DFT results

Task: estimate the DFT-PBEsol result for an isolated sheet of GaIn3Se4 (remark: doubtful).
Answer: VBM depth below vacuum 6.02 eV

Task: estimate the PBE+D3 result for the (0001) surface of hexagonal Na3Sb (P63/mmc) (4.8 Å film).
Answer: VBM depth below vacuum 2.27 eV
When Na3Sb (P63/mmc) is measured, the ionisation energy is 3.1 eV (film, photoelectric threshold energy, photoemission threshold).

Task: estimate the DFT (LDA) result for the (010) face of AgTeTl (Pnma, orthorhombic) (4.8 Å slab).
Answer: VBM depth below vacuum 3.94 eV

Q: What does DFT-PBEsol give for the (110) face of diamond (carbon) (hydrogen-terminated film, 5.0 Å thick)?
A: The VBM depth below vacuum is 3.49 eV.

Q: What does PBE0@PBE give for the (110) surface of 3C-SiC (F-43m) (4.6 Å film, hydrogen-capped)?
A: The VBM depth below vacuum is 6.24 eV.

Task: estimate the HSE06@PBE result for an isolated sheet of AgBiP2Se6 (R-3, rhombohedral) (2-layer).
Answer: VBM depth below vacuum 6.03 eV

Q: What does SCAN give for the (111) face of cubic magnesium germanide (18.4 Å slab)?
A: The VBM depth below vacuum is 3.31 eV.

Q: What does DFT-PBE give for an isolated sheet of Pt4S3SeTe4 (remark: doubtful)?
A: The VBM depth below vacuum is 6.11 eV.